Simulation summary

HSE06 on r2SCAN geometries run on amorphous InGaZnO4, O atom (bonded to 3 In and 1 Ga; 3.11 Å from the defect) at interstitial H (charge +1; as a hydroxyl; nearest metals In at 2.4 Å, In at 2.6 Å, Ga at 2.9 Å, In at 3.0 Å and Ga at 3.1 Å) (remark: such values missed their lab check; a learned potential made the glass) finished: quadrupole coupling C_Q of ¹⁷O = 2.10 MHz
HSE06 on r2SCAN geometries run on amorphous In-Ga oxide (In:Ga = 3:1), O atom (bonded to 3 In and 1 Ga; 3.06 Å from the defect) at an O vacancy holding one H (charge -1; as H on metal; the missing O was bonded to 1 In and 2 Ga; nearest metals Ga at 1.7 Å, Ga at 1.9 Å, In at 2.0 Å, In at 3.2 Å and Ga at 3.2 Å) (remark: such values missed their lab check; a learned potential made the glass; it may ionize in a larger cell; metals trap two of the electrons, and in HSE06 such forms are almost never as stable as charge +1) finished: quadrupole coupling C_Q of ¹⁷O = 2.99 MHz